Relaxed structures from a DFT study of Ta on Ga's site in GaAs (F-43m)

They can include metastable forms and reference structures, such as a clean host or a free molecule. Learned potentials proposed many of the starting structures, and made any amorphous part.

A periodic cell (As108Ga107Ta, net moment 2 μB), relaxed in HSE06:
216
Lattice="0 0 -17.0037 17.0042 0 0 0 -17.0043 0" pbc="T T T"
Ga 5.677 -5.677 -17.002
Ta 0.002 -0.002 -17.001
As 7.086 -15.587 -15.587
As 12.749 -15.585 -15.586
As 9.918 -12.752 -15.587
As 4.265 -12.738 -15.584
As 15.585 -12.75 -15.586
As 1.417 -9.918 -15.587
As 7.088 -9.915 -15.585
As 12.751 -9.918 -15.587
As 4.252 -7.086 -15.586
As 9.915 -7.088 -15.585
As 15.587 -7.086 -15.587
As 1.418 -4.254 -15.586
As 7.086 -4.252 -15.586
As 12.738 -4.265 -15.584
As 4.254 -1.418 -15.586
As 9.918 -1.417 -15.587
As 1.457 -15.548 -15.547
As 15.548 -1.457 -15.547
Ga 5.672 -14.169 -14.169
Ga 11.334 -14.169 -14.169
Ga 2.835 -11.332 -14.169
Ga 8.503 -11.336 -14.169
Ga 14.169 -11.335 -14.169
Ga 0 -8.502 -14.168
Ga 5.669 -8.502 -14.168
Ga 11.335 -8.503 -14.169
Ga 2.835 -5.67 -14.169
Ga 8.502 -5.669 -14.168
Ga 14.169 -5.672 -14.169
Ga 5.67 -2.835 -14.169
Ga 11.332 -2.835 -14.169
Ga 8.502 0 -14.168
Ga 17.002 -14.149 -14.148
Ga 0.001 -2.857 -14.146
Ga 2.857 -0.001 -14.146
Ga 14.148 0.002 -14.148
As 9.918 -15.586 -12.752
As 7.086 -12.751 -12.752
As 12.752 -12.753 -12.753
As 4.253 -9.918 -12.752
As 9.919 -9.919 -12.752
As 15.586 -9.918 -12.752
As 1.418 -7.087 -12.752
As 7.085 -7.085 -12.752
As 12.751 -7.086 -12.752
As 4.251 -4.251 -12.753
As 9.918 -4.253 -12.752
As 7.086 -1.418 -12.752
As 4.266 -15.584 -12.738
As 15.585 -15.586 -12.749
As 1.42 -12.738 -12.739
As 15.584 -4.267 -12.738
As 1.418 -1.418 -12.749
As 12.738 -1.42 -12.739
Ga 11.328 -17.002 -11.327
Ga 2.835 -14.169 -11.332
Ga 8.502 -14.169 -11.335
Ga 14.169 -14.169 -11.334
Ga 5.669 -11.336 -11.335
Ga 11.336 -11.337 -11.336
Ga 17.002 -11.328 -11.327
Ga 2.836 -8.502 -11.335
Ga 8.502 -8.502 -11.335
Ga 14.169 -8.503 -11.335
Ga 0.002 -5.678 -11.327
Ga 5.668 -5.668 -11.336
Ga 11.335 -5.669 -11.335
Ga 2.835 -2.835 -11.334
Ga 8.502 -2.836 -11.335
Ga 14.169 -2.835 -11.332
Ga 0 0 -11.335
Ga 5.677 -0.002 -11.327
As 1.417 -15.587 -9.918
As 7.089 -15.586 -9.915
As 12.751 -15.586 -9.918
As 4.252 -12.752 -9.918
As 9.919 -12.752 -9.919
As 15.586 -12.751 -9.918
As 1.419 -9.915 -9.916
As 7.085 -9.919 -9.919
As 12.752 -9.919 -9.919
As 4.252 -7.085 -9.919
As 9.919 -7.085 -9.919
As 15.585 -7.089 -9.915
As 1.418 -4.252 -9.918
As 7.085 -4.252 -9.919
As 12.751 -4.252 -9.918
As 4.252 -1.418 -9.918
As 9.915 -1.419 -9.916
As 15.587 -1.417 -9.918
Ga 0 -14.169 -8.502
Ga 5.669 -14.169 -8.502
Ga 11.335 -14.169 -8.502
Ga 2.835 -11.336 -8.501
Ga 8.502 -11.336 -8.502
Ga 14.169 -11.335 -8.502
Ga 0 -8.503 -8.502
Ga 5.669 -8.502 -8.502
Ga 11.336 -8.502 -8.502
Ga 2.835 -5.669 -8.502
Ga 8.502 -5.669 -8.502
Ga 14.169 -5.669 -8.502
Ga 0 -2.835 -8.502
Ga 5.669 -2.835 -8.502
Ga 11.336 -2.835 -8.501
Ga 2.835 0 -8.502
Ga 8.503 0 -8.502
Ga 14.169 0 -8.502
As 4.252 -15.586 -7.087
As 9.915 -15.586 -7.089
As 15.587 -15.587 -7.086
As 1.418 -12.752 -7.087
As 7.085 -12.752 -7.085
As 12.751 -12.751 -7.086
As 4.252 -9.919 -7.085
As 9.919 -9.919 -7.085
As 15.585 -9.915 -7.089
As 1.419 -7.088 -7.089
As 7.085 -7.085 -7.085
As 12.752 -7.085 -7.085
As 4.252 -4.252 -7.087
As 9.919 -4.252 -7.085
As 15.586 -4.252 -7.087
As 1.416 -1.417 -7.086
As 7.088 -1.419 -7.089
As 12.752 -1.418 -7.087
Ga 5.677 -17.002 -5.676
Ga 2.835 -14.169 -5.669
Ga 8.502 -14.169 -5.669
Ga 14.169 -14.169 -5.672
Ga 0.002 -11.328 -5.676
Ga 5.668 -11.336 -5.668
Ga 11.336 -11.336 -5.668
Ga 2.835 -8.503 -5.669
Ga 8.502 -8.502 -5.668
Ga 14.169 -8.502 -5.669
Ga 5.669 -5.669 -5.669
Ga 11.336 -5.668 -5.668
Ga 17.002 -5.677 -5.676
Ga 2.835 -2.835 -5.672
Ga 8.503 -2.835 -5.669
Ga 14.169 -2.835 -5.669
Ga 0 0 -5.669
Ga 11.328 -0.002 -5.676
As 1.418 -15.586 -4.255
As 7.086 -15.586 -4.253
As 12.739 -15.584 -4.265
As 4.251 -12.753 -4.252
As 9.918 -12.751 -4.253
As 15.584 -12.739 -4.265
As 1.418 -9.918 -4.253
As 7.085 -9.919 -4.252
As 12.751 -9.918 -4.253
As 4.252 -7.086 -4.253
As 9.919 -7.085 -4.252
As 15.586 -7.086 -4.253
As 1.42 -4.265 -4.266
As 7.086 -4.252 -4.253
As 12.753 -4.251 -4.251
As 4.265 -1.42 -4.266
As 9.918 -1.418 -4.253
As 15.585 -1.418 -4.255
Ga 0.001 -14.148 -2.856
Ga 17.002 -2.856 -2.855
Ga 2.856 0.001 -2.855
Ga 14.148 -0.001 -2.856
Ga 5.67 -14.169 -2.835
Ga 11.332 -14.169 -2.835
Ga 2.835 -11.334 -2.835
Ga 8.502 -11.335 -2.835
Ga 14.169 -11.332 -2.835
Ga 0 -8.502 -2.835
Ga 5.669 -8.502 -2.835
Ga 11.335 -8.502 -2.835
Ga 2.835 -5.672 -2.835
Ga 8.502 -5.669 -2.835
Ga 14.169 -5.67 -2.835
Ga 5.672 -2.835 -2.835
Ga 11.335 -2.835 -2.835
Ga 8.502 0 -2.835
As 15.549 -15.549 -1.455
As 1.457 -1.457 -1.456
As 4.255 -15.586 -1.418
As 9.918 -15.587 -1.417
As 7.086 -12.751 -1.418
As 1.418 -12.75 -1.419
As 12.739 -12.739 -1.421
As 4.252 -9.918 -1.418
As 9.915 -9.915 -1.419
As 15.587 -9.918 -1.417
As 1.417 -7.086 -1.417
As 7.089 -7.089 -1.419
As 12.751 -7.086 -1.418
As 4.266 -4.266 -1.42
As 9.918 -4.252 -1.418
As 15.586 -4.255 -1.418
As 7.086 -1.417 -1.417
As 12.75 -1.418 -1.419
Ga 8.502 -14.169 0
Ga 2.856 -14.149 -0.002
Ga 14.148 -14.148 0.001
Ga 0 -11.336 0
Ga 5.677 -11.328 -0.002
Ga 11.328 -11.328 0.001
Ga 2.835 -8.502 0
Ga 8.502 -8.502 0
Ga 14.169 -8.502 0
Ga 0 -5.669 0
Ga 11.328 -5.677 -0.002
Ga 2.857 -2.857 0.001
Ga 14.148 -2.856 -0.001
Ga 8.502 -2.835 0
Ga 5.669 0 0
Ga 11.335 0 0

A periodic cell (As108Ga107Ta, charge +1, net moment 1 μB), relaxed in HSE06:
216
Lattice="0 0 -17.0037 17.0042 0 0 0 -17.0043 0" pbc="T T T"
Ga 14.131 -14.139 -16.981
Ga 11.327 -11.328 -16.999
Ga 5.679 -5.678 -16.999
Ga 2.876 -2.868 -16.982
Ta 0.007 -0.006 -16.998
As 1.467 -15.566 -15.563
As 7.09 -15.586 -15.586
As 12.732 -15.582 -15.583
As 4.267 -12.742 -15.582
As 9.914 -12.749 -15.586
As 15.583 -12.742 -15.59
As 1.418 -9.916 -15.587
As 7.086 -9.916 -15.585
As 12.752 -9.917 -15.587
As 4.252 -7.087 -15.586
As 9.917 -7.088 -15.585
As 15.586 -7.088 -15.587
As 1.42 -4.261 -15.589
As 7.09 -4.255 -15.585
As 12.737 -4.261 -15.582
As 4.271 -1.421 -15.582
As 9.914 -1.418 -15.586
As 15.533 -1.435 -15.568
Ga 5.679 -14.17 -14.169
Ga 11.323 -14.16 -14.16
Ga 2.836 -11.332 -14.173
Ga 8.502 -11.332 -14.167
Ga 14.164 -11.328 -14.163
Ga 0 -8.502 -14.167
Ga 5.668 -8.503 -14.167
Ga 11.336 -8.502 -14.167
Ga 2.84 -5.675 -14.163
Ga 8.503 -5.673 -14.166
Ga 14.169 -5.672 -14.173
Ga 5.681 -2.844 -14.16
Ga 11.325 -2.835 -14.168
Ga 8.502 0 -14.166
Ga 14.128 -16.979 -14.137
Ga 16.972 -14.147 -14.146
Ga 0.029 -2.856 -14.148
Ga 2.876 -0.022 -14.135
As 1.423 -12.753 -12.753
As 12.751 -12.75 -12.751
As 7.086 -12.75 -12.75
As 4.25 -9.919 -12.752
As 9.92 -9.917 -12.751
As 15.587 -9.917 -12.752
As 1.417 -7.087 -12.752
As 7.084 -7.087 -12.751
As 12.754 -7.084 -12.752
As 4.253 -4.254 -12.751
As 15.582 -4.25 -12.754
As 4.269 -15.583 -12.741
As 9.914 -15.585 -12.749
As 15.584 -15.589 -12.742
As 9.917 -4.254 -12.75
As 1.421 -1.415 -12.743
As 7.09 -1.419 -12.749
As 12.736 -1.421 -12.742
Ga 11.326 -16.999 -11.327
Ga 2.836 -14.174 -11.331
Ga 8.501 -14.167 -11.331
Ga 14.165 -14.163 -11.328
Ga 5.668 -11.335 -11.334
Ga 11.335 -11.333 -11.333
Ga 17.001 -11.335 -11.334
Ga 2.835 -8.503 -11.334
Ga 8.502 -8.502 -11.334
Ga 14.17 -8.501 -11.334
Ga 0.004 -5.669 -11.335
Ga 5.67 -5.672 -11.332
Ga 11.337 -5.67 -11.334
Ga 2.84 -2.841 -11.328
Ga 8.503 -2.838 -11.331
Ga 14.169 -2.831 -11.332
Ga 0.001 -0.001 -11.325
Ga 5.679 -0.005 -11.326
As 1.418 -15.587 -9.916
As 7.087 -15.586 -9.915
As 12.752 -15.586 -9.918
As 4.25 -12.752 -9.92
As 9.919 -12.751 -9.918
As 15.587 -12.751 -9.917
As 1.417 -9.92 -9.92
As 7.085 -9.919 -9.919
As 12.753 -9.918 -9.918
As 4.251 -7.086 -9.918
As 9.919 -7.085 -9.919
As 15.588 -7.084 -9.92
As 1.417 -4.252 -9.917
As 7.084 -4.253 -9.917
As 12.754 -4.252 -9.92
As 4.252 -1.418 -9.917
As 9.917 -1.419 -9.916
As 15.586 -1.417 -9.916
Ga 0 -14.168 -8.502
Ga 5.668 -14.168 -8.502
Ga 11.336 -14.168 -8.501
Ga 2.835 -11.334 -8.502
Ga 8.502 -11.335 -8.502
Ga 14.17 -11.334 -8.501
Ga 0 -8.502 -8.502
Ga 5.669 -8.502 -8.502
Ga 11.336 -8.502 -8.502
Ga 2.835 -5.67 -8.501
Ga 8.502 -5.67 -8.502
Ga 14.17 -5.67 -8.503
Ga 0 -2.837 -8.502
Ga 5.669 -2.837 -8.501
Ga 11.336 -2.837 -8.502
Ga 2.837 0 -8.502
Ga 8.503 0 -8.501
Ga 14.168 0 -8.502
As 4.252 -15.586 -7.086
As 9.918 -15.585 -7.089
As 15.586 -15.586 -7.088
As 1.416 -12.752 -7.087
As 7.084 -12.751 -7.087
As 12.754 -12.751 -7.085
As 4.251 -9.918 -7.086
As 9.919 -9.918 -7.086
As 15.588 -9.92 -7.084
As 1.417 -7.084 -7.084
As 7.085 -7.085 -7.086
As 12.753 -7.086 -7.087
As 4.25 -4.252 -7.085
As 9.92 -4.253 -7.087
As 15.587 -4.253 -7.087
As 1.418 -1.417 -7.088
As 7.087 -1.419 -7.089
As 12.752 -1.417 -7.087
Ga 5.678 -17 -5.676
Ga 2.839 -14.163 -5.675
Ga 8.504 -14.167 -5.673
Ga 14.168 -14.173 -5.673
Ga 0.003 -11.335 -5.669
Ga 5.67 -11.333 -5.671
Ga 11.336 -11.334 -5.67
Ga 2.835 -8.502 -5.67
Ga 8.502 -8.502 -5.67
Ga 14.17 -8.503 -5.67
Ga 5.668 -5.67 -5.669
Ga 11.335 -5.671 -5.671
Ga 17.001 -5.67 -5.669
Ga 2.836 -2.831 -5.673
Ga 8.502 -2.837 -5.672
Ga 14.164 -2.841 -5.676
Ga 0 0 -5.679
Ga 11.327 -0.005 -5.676
As 1.419 -15.589 -4.262
As 7.09 -15.585 -4.256
As 12.738 -15.582 -4.262
As 4.252 -12.751 -4.254
As 15.581 -12.754 -4.25
As 9.918 -12.75 -4.255
As 1.416 -9.917 -4.253
As 7.084 -9.917 -4.253
As 12.754 -9.919 -4.253
As 4.25 -7.084 -4.252
As 9.919 -7.086 -4.253
As 15.587 -7.086 -4.253
As 1.423 -4.251 -4.251
As 7.086 -4.254 -4.254
As 12.751 -4.253 -4.254
As 4.267 -1.422 -4.262
As 9.914 -1.418 -4.256
As 15.583 -1.414 -4.262
Ga 2.874 -16.98 -2.867
Ga 0.029 -14.149 -2.856
Ga 16.972 -2.857 -2.858
Ga 14.131 -0.023 -2.866
Ga 5.681 -14.16 -2.844
Ga 11.326 -14.169 -2.835
Ga 2.839 -11.329 -2.841
Ga 8.504 -11.331 -2.837
Ga 14.168 -11.332 -2.831
Ga 0 -8.502 -2.836
Ga 5.668 -8.502 -2.836
Ga 11.336 -8.503 -2.836
Ga 2.836 -5.672 -2.831
Ga 8.501 -5.673 -2.837
Ga 14.165 -5.675 -2.841
Ga 5.679 -2.835 -2.835
Ga 11.323 -2.844 -2.844
Ga 8.502 0 -2.838
As 4.271 -15.583 -1.422
As 9.914 -15.586 -1.419
As 15.543 -15.575 -1.43
As 1.419 -12.743 -1.416
As 7.09 -12.748 -1.419
As 12.738 -12.743 -1.422
As 4.252 -9.918 -1.418
As 9.918 -9.916 -1.419
As 15.586 -9.916 -1.418
As 1.418 -7.088 -1.418
As 7.087 -7.089 -1.419
As 12.752 -7.086 -1.418
As 4.268 -4.263 -1.422
As 9.914 -4.255 -1.419
As 15.584 -4.262 -1.415
As 1.467 -1.439 -1.44
As 7.09 -1.418 -1.418
As 12.732 -1.421 -1.423
Ga 8.502 -14.166 0
Ga 2.874 -14.138 -0.024
Ga 0 -11.325 0
Ga 5.678 -11.328 -0.005
Ga 2.837 -8.502 0
Ga 8.503 -8.503 0
Ga 14.168 -8.502 0
Ga 0.001 -5.679 0.001
Ga 11.327 -5.677 -0.005
Ga 14.129 -2.867 -0.025
Ga 8.502 -2.838 0
Ga 5.682 0 0
Ga 11.322 0 0

A periodic cell (As108Ga107Ta, charge +2), relaxed in HSE06:
216
Lattice="0 0 -17.0037 17.0042 0 0 0 -17.0043 0" pbc="T T T"
Ga 14.126 -14.126 -16.955
Ga 11.331 -11.331 -16.997
Ga 5.674 -5.674 -16.996
Ga 2.879 -2.879 -16.956
Ta 0.01 -0.009 -16.995
As 1.432 -15.566 -15.571
As 7.091 -15.586 -15.585
As 12.729 -15.584 -15.586
As 4.256 -12.748 -15.579
As 9.914 -12.75 -15.587
As 15.584 -12.729 -15.586
As 1.419 -9.913 -15.585
As 7.085 -9.919 -15.585
As 12.75 -9.915 -15.587
As 4.254 -7.089 -15.586
As 9.919 -7.085 -15.585
As 15.586 -7.091 -15.585
As 1.419 -4.274 -15.585
As 7.089 -4.254 -15.586
As 12.748 -4.256 -15.579
As 4.274 -1.419 -15.585
As 9.913 -1.419 -15.585
As 15.566 -1.432 -15.572
Ga 5.678 -14.171 -14.171
Ga 11.319 -14.156 -14.156
Ga 2.834 -11.326 -14.17
Ga 8.501 -11.333 -14.167
Ga 14.156 -11.319 -14.156
Ga 0.001 -8.502 -14.165
Ga 5.672 -8.504 -14.166
Ga 11.333 -8.501 -14.167
Ga 2.848 -5.685 -14.156
Ga 8.504 -5.672 -14.166
Ga 14.171 -5.678 -14.171
Ga 5.685 -2.848 -14.156
Ga 11.326 -2.834 -14.17
Ga 8.502 0 -14.165
Ga 14.124 -16.953 -14.124
Ga 16.953 -14.124 -14.124
Ga 0.048 -2.879 -14.125
Ga 2.879 -0.048 -14.125
As 7.084 -12.752 -12.752
As 4.252 -9.919 -12.752
As 9.918 -9.918 -12.752
As 7.086 -7.086 -12.752
As 12.752 -7.084 -12.752
As 9.919 -4.252 -12.752
As 4.256 -15.579 -12.748
As 9.915 -15.587 -12.75
As 15.585 -15.586 -12.729
As 1.425 -12.748 -12.748
As 12.749 -12.749 -12.75
As 15.587 -9.915 -12.75
As 1.418 -7.089 -12.75
As 4.255 -4.256 -12.749
As 15.579 -4.256 -12.748
As 1.419 -1.419 -12.73
As 7.089 -1.418 -12.75
As 12.748 -1.425 -12.748
Ga 11.331 -16.998 -11.33
Ga 2.833 -14.171 -11.326
Ga 8.5 -14.167 -11.332
Ga 14.156 -14.156 -11.319
Ga 5.67 -11.335 -11.334
Ga 11.331 -11.331 -11.331
Ga 16.998 -11.331 -11.33
Ga 2.838 -8.504 -11.332
Ga 8.502 -8.502 -11.333
Ga 14.167 -8.5 -11.332
Ga 0.008 -5.674 -11.33
Ga 5.674 -5.674 -11.33
Ga 11.335 -5.67 -11.334
Ga 2.848 -2.848 -11.319
Ga 8.504 -2.838 -11.332
Ga 14.171 -2.833 -11.326
Ga 0.001 -0.001 -11.313
Ga 5.674 -0.008 -11.33
As 1.419 -15.586 -9.913
As 7.085 -15.587 -9.919
As 12.749 -15.587 -9.915
As 4.252 -12.752 -9.92
As 9.917 -12.752 -9.918
As 15.586 -12.749 -9.915
As 1.418 -9.919 -9.919
As 7.085 -9.919 -9.919
As 12.752 -9.917 -9.918
As 4.252 -7.086 -9.918
As 9.919 -7.085 -9.919
As 15.587 -7.085 -9.919
As 1.418 -4.254 -9.915
As 7.086 -4.252 -9.918
As 12.752 -4.252 -9.92
As 4.254 -1.418 -9.915
As 9.919 -1.418 -9.919
As 15.586 -1.419 -9.913
Ga 0 -14.166 -8.502
Ga 5.672 -14.167 -8.504
Ga 11.332 -14.167 -8.5
Ga 2.837 -11.333 -8.503
Ga 8.502 -11.334 -8.502
Ga 14.167 -11.332 -8.5
Ga 0 -8.503 -8.502
Ga 5.671 -8.502 -8.502
Ga 11.334 -8.502 -8.502
Ga 2.838 -5.672 -8.5
Ga 8.502 -5.671 -8.502
Ga 14.167 -5.672 -8.504
Ga 0.001 -2.839 -8.502
Ga 5.672 -2.838 -8.5
Ga 11.333 -2.837 -8.503
Ga 2.839 -0.001 -8.502
Ga 8.503 0 -8.502
Ga 14.166 0 -8.502
As 4.254 -15.587 -7.089
As 9.919 -15.587 -7.085
As 15.585 -15.585 -7.092
As 7.086 -12.752 -7.087
As 12.751 -12.751 -7.085
As 1.417 -12.75 -7.09
As 4.252 -9.918 -7.087
As 9.918 -9.918 -7.086
As 15.587 -9.919 -7.085
As 1.418 -7.085 -7.085
As 7.085 -7.085 -7.085
As 12.752 -7.086 -7.087
As 4.252 -4.252 -7.085
As 9.918 -4.252 -7.087
As 15.587 -4.254 -7.089
As 1.419 -1.419 -7.092
As 7.085 -1.418 -7.085
As 12.75 -1.417 -7.09
Ga 5.674 -16.998 -5.674
Ga 2.848 -14.156 -5.685
Ga 8.504 -14.167 -5.672
Ga 14.17 -14.17 -5.678
Ga 0.007 -11.331 -5.673
Ga 5.673 -11.331 -5.673
Ga 11.334 -11.334 -5.67
Ga 2.837 -8.501 -5.672
Ga 8.502 -8.502 -5.67
Ga 14.167 -8.504 -5.672
Ga 5.67 -5.67 -5.669
Ga 11.331 -5.673 -5.673
Ga 16.998 -5.674 -5.674
Ga 2.834 -2.834 -5.678
Ga 8.501 -2.837 -5.672
Ga 14.156 -2.848 -5.685
Ga 0 0 -5.692
Ga 11.331 -0.007 -5.673
As 1.418 -15.584 -4.275
As 7.089 -15.587 -4.255
As 12.749 -15.578 -4.255
As 9.919 -12.751 -4.253
As 4.254 -12.749 -4.255
As 15.578 -12.749 -4.255
As 1.417 -9.915 -4.255
As 7.086 -9.917 -4.253
As 12.751 -9.919 -4.253
As 4.252 -7.084 -4.252
As 9.917 -7.086 -4.253
As 15.587 -7.089 -4.255
As 1.425 -4.256 -4.257
As 7.084 -4.252 -4.252
As 12.749 -4.255 -4.255
As 4.256 -1.425 -4.257
As 9.915 -1.417 -4.255
As 15.584 -1.418 -4.275
Ga 2.88 -16.953 -2.88
Ga 0.049 -14.126 -2.878
Ga 16.953 -2.88 -2.881
Ga 14.126 -0.049 -2.878
Ga 5.685 -14.156 -2.848
Ga 11.326 -14.17 -2.834
Ga 2.848 -11.319 -2.849
Ga 8.504 -11.332 -2.837
Ga 14.17 -11.326 -2.834
Ga 0 -8.502 -2.839
Ga 5.672 -8.5 -2.837
Ga 11.332 -8.504 -2.837
Ga 2.833 -5.678 -2.833
Ga 8.5 -5.672 -2.837
Ga 14.156 -5.685 -2.848
Ga 5.678 -2.833 -2.833
Ga 11.319 -2.848 -2.849
Ga 8.502 0 -2.839
As 4.275 -15.586 -1.419
As 9.912 -15.585 -1.419
As 15.585 -15.585 -1.419
As 1.418 -12.729 -1.42
As 7.089 -12.749 -1.418
As 12.749 -12.749 -1.426
As 4.254 -9.915 -1.418
As 9.919 -9.919 -1.418
As 15.585 -9.913 -1.419
As 1.419 -7.091 -1.419
As 7.085 -7.085 -1.418
As 12.749 -7.089 -1.418
As 4.256 -4.257 -1.425
As 9.915 -4.254 -1.418
As 15.585 -4.275 -1.419
As 1.432 -1.432 -1.438
As 7.091 -1.419 -1.419
As 12.729 -1.418 -1.42
Ga 2.88 -14.124 -0.051
Ga 14.124 -2.88 -0.051
Ga 8.502 -14.166 0
Ga 0 -11.312 0
Ga 5.674 -11.331 -0.007
Ga 2.839 -8.502 0
Ga 8.503 -8.503 0
Ga 14.166 -8.502 0
Ga 0.001 -5.691 0.001
Ga 11.331 -5.674 -0.007
Ga 8.502 -2.839 0
Ga 5.691 -0.001 0.001
Ga 11.312 0 0

A periodic cell (As108Ga107Ta, charge +1, net moment 1 μB), relaxed in HSE06:
216
Lattice="0 0 -17.0037 17.0042 0 0 0 -17.0043 0" pbc="T T T"
Ga 14.131 -14.139 -16.981
Ga 11.327 -11.328 -16.999
Ga 5.679 -5.678 -16.999
Ga 2.876 -2.868 -16.982
Ta 0.007 -0.006 -16.998
As 1.467 -15.565 -15.564
As 7.09 -15.586 -15.586
As 12.733 -15.582 -15.583
As 4.267 -12.742 -15.582
As 9.914 -12.749 -15.586
As 15.583 -12.742 -15.59
As 1.418 -9.916 -15.587
As 7.087 -9.916 -15.585
As 12.752 -9.917 -15.587
As 4.252 -7.087 -15.586
As 9.917 -7.089 -15.585
As 15.586 -7.088 -15.587
As 1.421 -4.261 -15.589
As 7.09 -4.255 -15.585
As 12.736 -4.262 -15.582
As 4.271 -1.422 -15.582
As 9.914 -1.418 -15.586
As 15.533 -1.436 -15.568
Ga 5.679 -14.17 -14.169
Ga 11.323 -14.16 -14.16
Ga 2.836 -11.332 -14.173
Ga 8.502 -11.332 -14.167
Ga 14.164 -11.328 -14.163
Ga 0 -8.502 -14.167
Ga 5.668 -8.503 -14.167
Ga 11.336 -8.502 -14.167
Ga 2.84 -5.676 -14.163
Ga 8.503 -5.673 -14.166
Ga 14.169 -5.672 -14.173
Ga 5.681 -2.844 -14.16
Ga 11.325 -2.835 -14.169
Ga 8.502 0 -14.166
Ga 14.129 -16.98 -14.137
Ga 16.972 -14.147 -14.146
Ga 0.029 -2.856 -14.148
Ga 2.876 -0.022 -14.135
As 1.423 -12.753 -12.753
As 7.086 -12.75 -12.75
As 12.751 -12.751 -12.751
As 4.25 -9.92 -12.752
As 9.92 -9.917 -12.751
As 15.587 -9.917 -12.751
As 1.417 -7.087 -12.752
As 7.084 -7.087 -12.751
As 12.754 -7.084 -12.752
As 4.253 -4.254 -12.751
As 15.582 -4.25 -12.754
As 4.269 -15.583 -12.741
As 9.914 -15.585 -12.749
As 15.584 -15.59 -12.742
As 9.917 -4.254 -12.75
As 1.421 -1.415 -12.743
As 7.09 -1.419 -12.749
As 12.736 -1.422 -12.742
Ga 11.327 -16.999 -11.327
Ga 2.836 -14.174 -11.331
Ga 8.501 -14.167 -11.331
Ga 14.165 -14.163 -11.329
Ga 5.668 -11.335 -11.334
Ga 11.335 -11.333 -11.333
Ga 17.001 -11.335 -11.334
Ga 2.835 -8.503 -11.334
Ga 8.502 -8.502 -11.334
Ga 14.17 -8.501 -11.334
Ga 0.004 -5.669 -11.335
Ga 5.67 -5.672 -11.332
Ga 11.337 -5.67 -11.334
Ga 2.84 -2.842 -11.328
Ga 8.503 -2.838 -11.331
Ga 14.169 -2.831 -11.332
Ga 0.001 -0.001 -11.325
Ga 5.679 -0.005 -11.326
As 1.418 -15.587 -9.916
As 7.087 -15.586 -9.915
As 12.752 -15.586 -9.918
As 4.25 -12.752 -9.92
As 9.919 -12.751 -9.918
As 15.587 -12.751 -9.917
As 1.418 -9.92 -9.92
As 7.085 -9.919 -9.919
As 12.753 -9.918 -9.918
As 4.251 -7.086 -9.918
As 9.919 -7.085 -9.919
As 15.588 -7.084 -9.92
As 1.417 -4.252 -9.917
As 7.084 -4.253 -9.917
As 12.754 -4.252 -9.92
As 4.252 -1.418 -9.917
As 9.917 -1.419 -9.916
As 15.586 -1.417 -9.916
Ga 0 -14.168 -8.502
Ga 5.668 -14.168 -8.502
Ga 11.336 -14.168 -8.502
Ga 2.835 -11.335 -8.502
Ga 8.502 -11.335 -8.502
Ga 14.17 -11.334 -8.501
Ga 0 -8.502 -8.502
Ga 5.669 -8.502 -8.502
Ga 11.335 -8.502 -8.502
Ga 2.835 -5.67 -8.501
Ga 8.502 -5.67 -8.502
Ga 14.17 -5.67 -8.503
Ga 0 -2.837 -8.502
Ga 5.669 -2.837 -8.501
Ga 11.336 -2.837 -8.502
Ga 2.837 0 -8.502
Ga 8.503 0 -8.501
Ga 14.168 0 -8.502
As 4.252 -15.587 -7.086
As 9.918 -15.586 -7.089
As 15.586 -15.586 -7.088
As 1.416 -12.752 -7.087
As 7.084 -12.751 -7.087
As 12.754 -12.752 -7.085
As 4.251 -9.918 -7.086
As 9.919 -9.919 -7.086
As 15.588 -9.92 -7.084
As 1.417 -7.084 -7.084
As 7.085 -7.085 -7.086
As 12.753 -7.086 -7.087
As 4.25 -4.252 -7.085
As 9.92 -4.253 -7.087
As 15.587 -4.253 -7.087
As 1.418 -1.417 -7.088
As 7.087 -1.419 -7.089
As 12.752 -1.417 -7.087
Ga 5.678 -17 -5.676
Ga 2.839 -14.163 -5.675
Ga 8.504 -14.167 -5.673
Ga 14.168 -14.173 -5.673
Ga 0.003 -11.336 -5.669
Ga 5.67 -11.333 -5.671
Ga 11.336 -11.335 -5.67
Ga 2.835 -8.502 -5.67
Ga 8.502 -8.502 -5.67
Ga 14.17 -8.503 -5.67
Ga 5.668 -5.67 -5.669
Ga 11.335 -5.671 -5.671
Ga 17.001 -5.67 -5.669
Ga 2.836 -2.831 -5.673
Ga 8.502 -2.837 -5.672
Ga 14.164 -2.841 -5.676
Ga 0 0 -5.679
Ga 11.327 -0.005 -5.676
As 1.419 -15.589 -4.262
As 7.09 -15.585 -4.256
As 12.738 -15.582 -4.261
As 4.252 -12.751 -4.254
As 15.581 -12.754 -4.25
As 9.918 -12.75 -4.255
As 1.416 -9.917 -4.253
As 7.084 -9.917 -4.253
As 12.754 -9.919 -4.253
As 4.25 -7.085 -4.252
As 9.919 -7.087 -4.253
As 15.587 -7.087 -4.253
As 1.423 -4.251 -4.251
As 7.086 -4.254 -4.254
As 12.751 -4.253 -4.254
As 4.267 -1.422 -4.262
As 9.914 -1.418 -4.256
As 15.583 -1.415 -4.262
Ga 2.874 -16.98 -2.867
Ga 0.029 -14.149 -2.856
Ga 16.972 -2.858 -2.858
Ga 14.131 -0.023 -2.866
Ga 5.681 -14.161 -2.844
Ga 11.326 -14.169 -2.835
Ga 2.839 -11.329 -2.841
Ga 8.504 -11.332 -2.837
Ga 14.168 -11.332 -2.831
Ga 0 -8.502 -2.836
Ga 5.668 -8.502 -2.836
Ga 11.336 -8.503 -2.836
Ga 2.836 -5.673 -2.831
Ga 8.501 -5.673 -2.837
Ga 14.165 -5.676 -2.841
Ga 5.679 -2.835 -2.835
Ga 11.323 -2.844 -2.844
Ga 8.502 0 -2.838
As 4.271 -15.583 -1.422
As 9.914 -15.586 -1.419
As 15.543 -15.575 -1.429
As 1.419 -12.743 -1.416
As 7.09 -12.749 -1.419
As 12.738 -12.743 -1.422
As 4.252 -9.918 -1.418
As 9.918 -9.916 -1.419
As 15.586 -9.916 -1.418
As 1.418 -7.088 -1.418
As 7.087 -7.09 -1.419
As 12.752 -7.086 -1.418
As 4.269 -4.263 -1.422
As 9.914 -4.255 -1.419
As 15.584 -4.262 -1.415
As 1.467 -1.44 -1.439
As 7.09 -1.418 -1.418
As 12.733 -1.421 -1.423
Ga 8.502 -14.167 0
Ga 2.874 -14.138 -0.024
Ga 0 -11.325 0
Ga 5.678 -11.328 -0.005
Ga 2.837 -8.503 0
Ga 8.503 -8.503 0
Ga 14.168 -8.502 0
Ga 0.001 -5.68 0.001
Ga 11.327 -5.677 -0.005
Ga 14.129 -2.867 -0.025
Ga 8.502 -2.838 0
Ga 5.682 -0.001 0
Ga 11.322 0 0
